DFT results

[DFT (r2SCAN)] Na2MnP2O8 (P4bm): largest spin moment on one atom = 2.530 μB
[DFT (PBE)] monoclinic Gd2O3 (C2/m): largest spin moment on one atom = 6.887 μB
[PBE+U] MnI3O9 (P21): largest spin moment on one atom = 3.880 μB
[PBE+U] Sn2FePtO6 (Cmmm): largest spin moment on one atom = 3.770 μB
[DFT (LDA)] Al8Cu3Ni2Co3 (Pmm2), P = 10 GPa (remark: doubtful: the smearing may have much effect on the result): largest spin moment on one atom = 0.001 μB
[DFT (PBE)] Fe4BaB (Pnma): largest spin moment on one atom = 2.460 μB
[DFT (LDA)] CdMnAsCl (P3m1), on the lattice of CdZnAsCl: largest spin moment on one atom = 4.733 μB
[PBEsol+D3(BJ)] H12CuSnN2O6 (P-1), +3% (100) biaxial strain: largest spin moment on one atom = 0.590 μB